Computed values

## Y8Zn2In(010) slab (C2/m, #12), 7.7 Å thick
PBEsol results
density of states within about 0.2 eV of the Fermi energy: 1.318 states/eV per atom